formula, symmetry, case, method, remark, result
amorphous Al2O3 with 7.2 OH per nm², -, "reaction Mo(CO)6 → Mo(CO)5* + CO at a full inhibitor layer of (dimethylamino)trimethylsilane (bound by SiMe3(NMe2) + H* → SiC3H9* + C2H7N; 2.7 per nm²), less one molecule per cell,, 1.11 nm² cell, gas at 10 Pa", transition-state theory on rev-vdW-DF2//r2SCAN+rVV10, not checked against measurements; one patch of a glass that a learned potential made; the slab has a lower form; with estimated vibrations, "log10 of the net turnover frequency in s⁻¹ at 150 °C, neglecting competing reactions -11.5; log10 of the net turnover frequency in s⁻¹ at 250 °C, neglecting competing reactions -9.5; log10 of the net turnover frequency in s⁻¹ at 350 °C, neglecting competing reactions -8.2"
cubic Y2O3, Ia-3, "O self-interstitial, charge -2, atom: Y with 7 O at 2.22 to 2.51 Å, 2.2 Å from the defect", r2SCAN ΔSCF, "such values missed their lab check, which had only other elements", "ΔE_B(Y 3d) relative to the same site in the perfect lattice -0.74 eV; Y 3d core-level binding energy shift relative to the average over Y sites in the perfect crystal -0.76 eV; Y 3d BE shift due to initial-state effects, relative to the same lattice site in the pristine bulk -0.71 eV; ΔE_B(Y 3d) due to final-state effects (vs. the same site in the pristine host) -0.03 eV"
a-In–Ga–Zn–O with cation ratio In:Ga:Zn = 1:1:2, -, "O atom (bonded to 1 Ga and 3 Zn; 2.78 Å from the defect) at an O vacancy holding one H (charge +1; as H on metal; the missing O was bonded to 1 In, 1 Ga and 2 Zn; nearest metals Zn at 1.6 Å, In at 2.0 Å, Ga at 2.5 Å, Zn at 3.1 Å and Zn at 3.3 Å)", LAK on r2SCAN geometries, such values missed their lab check; a learned potential made the glass; includes a lasting rearrangement of the glass, ¹⁷O C_Q 2.38 MHz
the gas-phase dissociative ionization e⁻ + SOF4 → SOF3 + F⁺ + 2 e⁻, -, -, PBE0-D3(BJ)//ωB97X-D3(BJ), not checked against measurements, 0 K thermochemical limit for the reaction 20.95 eV
tantalum-doped β-Ga2O3 (C2/m) at a doping level of 6.3×10²⁰ cm⁻³ (1.67% of the gallium sites), -, "periodic array of neutral dopants, site beside 6 O, at the undoped r2SCAN lattice, no spin-orbit coupling", TASK on r2SCAN geometries, the same calculation in HSE06 missed its lab check, "rigid-band electron optical mass along [100] of the dopant-free host at the same carrier concentration 0.421 m0; m*_opt along b (rigid-band model of the undoped host at the same electron density) 0.403 m0; optical (conductivity) effective mass of electrons in the c* direction (undoped host, RBA, same carrier density) 0.396 m0"
protolytic elimination of HCl from MoO2Cl2 + CH3OH to form MoO2(CH3O)Cl in the gas phase, -, -, PW6B95-D3(BJ)//ωB97X-D3(BJ), the same calculation in ωB97M-V missed its lab check on activation energies, enthalpy of the singlet transition state relative to the separated reactants at 298 K 31.1 kJ/mol
EtSH adsorbed on bare monoclinic WO3(001), -, "coverage 0.92 per nm², intact", r2SCAN+rVV10, -, "substrate deformation energy E_def,sub 0.19 eV; ΔE_def of the adsorbate 0.01 eV; interaction energy (E_int) of the distorted fragments, adsorbate and surface -1.34 eV; E_ads,nl (nonlocal dispersion part of the adsorption energy) -0.34 eV"
4H-SiC, -, "Pd-for-Si substitution, 4H polytype, hexagonal (h) Si site, charge -1, 3 unpaired electrons, no free-carrier scattering, 1e20 defects/cm³, 300 K, relaxation-time approximation", r2SCAN + T-matrix and Boltzmann transport, this method missed its lab check on dopants that give free carriers; the defect's scattering is probably a little low; leaves out scattering by the defect's spin or reorientation, phonon frequency at 50% cumulative lattice thermal conductivity 2.6 THz; phonon mean free path at 50% cumulative thermal conductivity 1000 nm